DFT results

| formula | functional | r(Zr–F) of the reacting bond in the first reactant [angstrom] | Mayer bond order of the reacting Zr-F bond in the first reactant | Hirshfeld stockholder charge of the first reactant's zirconium atom [e] | Si–Cl interatomic distance for the bond undergoing reaction in the second reactant [angstrom] | Mayer bond index for the Si-Cl bond that reacts in the second reactant | Hirshfeld charge on Si in the second reactant [e] |
|---|---|---|---|---|---|---|---|
| the gas-phase ligand exchange ZrF4 + SiCl4 → ZrClF3 + SiCl3F | ωB97X-D3(BJ) | 1.90 | 0.92 | 1.06 | 2.02 | 1.25 | 0.34 |